Simulation summary

β-gallium(III) oxide, Ba-on-Ga substitution, RTA at 300 K, tetrahedral Ga position, charge state -1, 1 × 10²⁰ defects per cm³, phonon–carrier scattering not included by HSE06 (partly with r2SCAN force constants) + T-matrix and Boltzmann transport (remark: the same calculation in r2SCAN missed its lab check on dopants that give free carriers; the defect's scattering is probably a little low) -> frequency below which phonons contribute 50% of κL 2.3 THz, phonon MFP at 50% thermal conductivity accumulation 27 nm